Computed values

## ZrPd3Ge2 (space group Pmc2_1), titanium incorporated on the zirconium sublattice, sublattice concentration 1/4
PBEsol results
N(E) within ~0.4 eV of EF: 0.601 states/eV per atom

## MnAsSe4 (space group C2/m), two-dimensional structure, 2 layers thick
r2SCAN+rVV10 results
N(E) within ~0.2 eV of EF: 0.321 states/eV per atom
spin polarization near the Fermi level: -2.53 %
largest local magnetic moment (spin contribution): 3.238 Bohr magnetons

## TlSe-type InGaSe2 (space group I4/mcm), (100) surface plane, 4.0 Å thick film
v2-sregTM results
ionization energy: 5.49 eV

## Mg4PtSi2 (space group R-3m), (11-20) surface plane, 8.8 Å thick film
PBEsol results
surface energy σ: 0.97 J/m2

## Pd4Ni4Pt (space group I4/mmm)
r2SCAN results
incompressibility: 194 GPa

## Ru4FeAl5 (space group P4/mmm), (110) surface plane, 6.3 Å thick film
HSE06 results
magnetization M: 0.33 μ_B/atom

## TiMo2S6 (space group Cm), bismuth incorporated on the molybdenum sublattice (site 2 of 2), sublattice concentration 1/6
MACE-MPA-0 (machine-learned potential) results
remark: doubtful: it includes the strain energy of another functional's geometry
ΔE_sub: 4.33 eV

## Ti2PSe2 (space group R-3m), two-dimensional structure, 1 monolayer
PET-MAD-S 1.6 (machine-learned potential) results
remark: doubtful: it includes the strain energy of another functional's geometry
formation energy from the elements: -1.30 eV per atom

## MgPb2S2Se (space group I4/mmm), neutral vacant magnesium site, supercell size: 30 atoms, reference: pure elements
r2SCAN results
E_form: 4.04 eV

## TiPt4Se10 (space group P-3m1)
r2SCAN+D3(BJ)-ATM results
N(E) within ~0.4 eV of EF: 0.222 states/eV per atom

## HgSb2 (space group P-3m1), neutral vacant mercury site, supercell of 27 atoms, under antimony-rich conditions
HSE06 results
remark: doubtful: it includes the strain energy of another functional's geometry
E_form: 0.24 eV

## Sc5AsSe5 (space group C2/m)
LDA results
remark: doubtful: it includes the strain energy of another functional's geometry
formation energy from the elements: -1.79 eV per atom